DFT results

| formula | system | theory | remark | result |
|---|---|---|---|---|
| hydroxylated w-ZnO(0001) with 5.6 bridging OH nm⁻² | reaction MoCl5 → MoCl3* + Cl* + Cl* (in which further bonds part too), lateral cell area: 1.08 nm² | HSE06-D3(BJ)//r²SCAN+rVV10 | not checked against measurements; other bonds change too; the polar slab has an unscreened field | reaction energy (from the separated reactants to the adsorbed products, with the surface annealed) -6.46 eV |
| Si0.5Ge0.5(100)-(2×1), with one H on each dimer atom | reaction Ge-H* + Ru(dmbd)(CO)3 → Ge-Ru(CO)3(dmbd·H)* (Ru(dmbd)(CO)3 = tricarbonyl(2,3-dimethylbutadiene)ruthenium), 1.22 nm² cell, gas at 10 Pa | transition-state theory on HSE06-D3(BJ)//r²SCAN+rVV10 | r2SCAN+rVV10 missed its lab check on sticking probabilities; one random arrangement of the alloy; the saddle may be that of another motion | Arrhenius activation energy of the reaction from the adsorbed state (250 °C) 1.35 eV; log10 of the rate constant of the reaction from the adsorbed state in s⁻¹ (250 °C) -0.6; log10 of the reverse rate constant in s⁻¹ (250 °C) -0.3; log10 of the forward rate per site in s⁻¹, ignoring the reverse reaction (250 °C) -8.6 |
| OH-terminated amorphous SiO2 (4.1 OH nm⁻²) | bis(N,N'-diisopropylacetamidinato)manganese adsorbed on a full inhibitor layer of (dimethylamino)trimethylsilane (bound by SiMe3(NMe2) + H* → SiC3H9* + C2H7N; 2.8 per nm²), less one molecule per cell,, lateral cell area: 1.45 nm² | transition-state theory on rev-vdW-DF2//r²SCAN+rVV10 | not checked against measurements; crowded by its periodic images; one patch of a glass that a learned potential made; the slab has a lower form; with estimated vibrations | log10 of the rate constant of molecular desorption in s⁻¹ (150 °C) 11.6 |
| pristine Co(0001) | MoCl5 adsorbed on a full inhibitor layer of butylphosphonic acid (bound by BuPO3H2 → PC4H10O3* + ½ H2; 5.4 per nm²), less one molecule per cell,, 1.47 nm² periodic slab, gas held at 10 Pa | transition-state theory on r²SCAN+rVV10 | not checked against measurements; each molecule is taken to wait as the bound ion; it binds more strongly between the inhibitors; the adsorbed precursor is ionized, so this holds only at about one per cell; with estimated vibrations | log10 of the equilibrium fractional coverage by the intact molecule, ignoring reactions (400 °C) -2.7 |
| bare W(110) | Mo(CO)6 adsorbed on a full inhibitor layer of (dimethylamino)dimethyl(octyl)silane (bound by SiMe2(nOct)(NMe2) → SiC11H26N* + CH3*; 1.3 per nm²), 1.48 nm² cell, gas at 10 Pa | transition-state theory on optB88-vdW//r²SCAN+rVV10 | not checked against measurements; it binds more strongly between the inhibitors; with estimated vibrations | log10 of the equilibrium fractional coverage by the intact molecule, ignoring reactions (250 °C) -5.3 |
| a-Al2O3 surface covered with fluorine at 7.2 atoms/nm² | reaction F* + HfCl4 → Cl* + HfFCl3, 1.11 nm² periodic slab, gas held at 10 Pa | transition-state theory on r²SCAN+rVV10 | this method missed its lab check on sticking probabilities; a higher saddle may lie on the way; a lower path may exist; includes a rearrangement of the surface; one patch of a glass that a learned potential made; other bonds change too; the saddle may be that of another motion; the slab has a lower form | log10 of the prefactor of the reaction from the adsorbed state in s⁻¹ (250 °C) 13.4; log10 of the rate constant of the reaction from the adsorbed state in s⁻¹ (250 °C) 5.2; log10 of the forward rate per site in s⁻¹, ignoring the reverse reaction (250 °C) 4.1 |
| pristine Cu(111) | reaction HfCp(OMe)3 → Hf(OMe)3* + C5H5* (HfCp(OMe)3 = (cyclopentadienyl)trimethoxohafnium) at a full inhibitor layer of butanethiol (bound by BuSH → C4H9S* + ½ H2; 6.1 per nm²), 1.48 nm² periodic slab, gas held at 10 Pa | transition-state theory on r²SCAN+rVV10 | not checked against measurements; a structure isn't fully relaxed; a surface atom is drawn up, over an unknown barrier; from a constrained structure, not a true saddle; its electronic state is in doubt; the final products' energy is unknown; with estimated vibrations | log10 of the net rate per site in s⁻¹, ignoring competing reactions (150 °C) -53.3; log10 of the net rate per site in s⁻¹, ignoring competing reactions (250 °C) -43.8; log10 of the net rate per site in s⁻¹, ignoring competing reactions (350 °C) -37.4 |
| disordered RuO2 layer on Ru(0001), with 3.8 OH per nm² (a model of ruthenium's native oxide) | bis(cyclopentadienyl)dimethylhafnium adsorbed, lateral cell area: 1.57 nm² | r²SCAN+rVV10 | a lower, reacted state exists; one patch of a glass that a learned potential made | change in the cell's dipole moment on adsorption (positive if its positive end points outward) 1.14 e Å; change in work function on adsorption -1.30 eV; zero-point correction to the adsorption energy 0.11 eV |